Calculations on the 197Au nuclear gamma resonance (NGR) spectrum of orthorhombic BaSrAuGeSi₂ in Fmmm with r2SCAN meta-GGA yield a Mössbauer quadrupole splitting of gold of 4.19 mm/s, a main component Vzz of the EFG tensor at Au of 39.1 ×10²¹ V/m² and a quadrupole asymmetry parameter for gold of 0.24.
With r2SCAN meta-GGA, we obtain for the 193Ir nuclear gamma resonance (NGR) spectrum of orthorhombic LaIrAl in Pnma a Mössbauer quadrupole splitting of iridium of 3.06 mm/s, a main component Vzz of the EFG tensor at Ir of 19.8 ×10²¹ V/m² and a quadrupole asymmetry parameter for iridium of 0.06.
With r2SCAN+rVV10, we obtain for the 197Au nuclear gamma resonance (NGR) spectrum of tetragonal Y₅AuTe₄ in I4/m a Mössbauer quadrupole splitting of gold of -1.94 mm/s, a main component Vzz of the EFG tensor at Au of -18.2 ×10²¹ V/m² and a quadrupole asymmetry parameter for gold of 0.00.
With r2SCAN meta-GGA, we obtain for the 197Au Mössbauer spectrum of MnCuAu2 in I4/mmm a Mössbauer quadrupole splitting of gold of 0.38 mm/s, a main component Vzz of the EFG tensor at Au of 3.62 ×10²¹ V/m² and a quadrupole asymmetry parameter for gold of 0.06.
Calculations on the 193Ir nuclear gamma resonance (NGR) spectrum of orthorhombic CrNi₅Ir₂ in Pbam with r2SCAN meta-GGA yield a Mössbauer quadrupole splitting of iridium of -0.89 mm/s, a main component Vzz of the EFG tensor at Ir of -5.13 ×10²¹ V/m² and a quadrupole asymmetry parameter for iridium of 0.88.
Calculations on the 197Au Mössbauer spectrum of Mg8Au2Ge in Immm with r2SCAN meta-GGA yield a Mössbauer quadrupole splitting of gold of 0.65 mm/s, a main component Vzz of the EFG tensor at Au of 5.86 ×10²¹ V/m² and a quadrupole asymmetry parameter for gold of 0.50.
Calculations on the 197Au Mössbauer spectrum of Sr2PtAuAl4 in Amm2 with r2SCAN meta-GGA yield a Mössbauer quadrupole splitting of gold of 1.59 mm/s, a main component Vzz of the EFG tensor at Au of 14.3 ×10²¹ V/m² and a quadrupole asymmetry parameter for gold of 0.56.
Calculations on the 193Ir nuclear gamma resonance (NGR) spectrum of tetragonal CaScIr in P4/nmm with r2SCAN meta-GGA yield a Mössbauer quadrupole splitting of iridium of 0.36 mm/s, a main component Vzz of the EFG tensor at Ir of 2.32 ×10²¹ V/m² and a quadrupole asymmetry parameter for iridium of 0.00.
Calculations on the 193Ir Mössbauer spectrum of Ti2MnIr in P4/mmm with r2SCAN meta-GGA yield a Mössbauer quadrupole splitting of iridium of -1.82 mm/s, a main component Vzz of the EFG tensor at Ir of -11.8 ×10²¹ V/m² and a quadrupole asymmetry parameter for iridium of 0.00.
Calculations on the 193Ir nuclear gamma resonance (NGR) spectrum of hexagonal LaNiIr in P6̄m2 with r2SCAN meta-GGA yield a Mössbauer quadrupole splitting of iridium of 1.84 mm/s, a main component Vzz of the EFG tensor at Ir of 11.9 ×10²¹ V/m² and a quadrupole asymmetry parameter for iridium of 0.00.
With r2SCAN meta-GGA, we obtain for the 193Ir nuclear gamma resonance (NGR) spectrum of monoclinic Ca₂Ir₂Al₃ in C2/m a Mössbauer quadrupole splitting of iridium of -4.21 mm/s, a main component Vzz of the EFG tensor at Ir of -26.8 ×10²¹ V/m² and a quadrupole asymmetry parameter for iridium of 0.35.
With r2SCAN meta-GGA, we obtain for the 193Ir nuclear gamma resonance (NGR) spectrum of cubic Hf₂Ir in Fd3̄m a Mössbauer quadrupole splitting of iridium of 4.29 mm/s, a main component Vzz of the EFG tensor at Ir of 27.8 ×10²¹ V/m² and a quadrupole asymmetry parameter for iridium of 0.00.